Computed values

Calculations on an In atom (neighbours O at 2.09, 2.11, 2.18, 2.20 and 2.31 Å; nearest metal Ga at 2.86 Å; 2.78 Å from the defect) at an O vacancy (charge +1; the missing O was bonded to 2 In, 1 Ga and 1 Zn; nearest metals In at 1.9 Å, Zn at 2.3 Å, In at 2.8 Å, Ga at 3.3 Å and Ga at 3.4 Å) in InGaZnO4 quenched into the amorphous state at 270 K ps⁻¹ with LAK on r2SCAN geometries (remark: a learned potential made the glass; it may ionize in a larger cell; this form is never the stable one in HSE06) yield a net s spin on the atom (in its PAW sphere) of 0.004 electrons, a net p spin on the atom (in its PAW sphere) of 0.000 electrons and a net d spin on the atom (in its PAW sphere) of 0.000 electrons.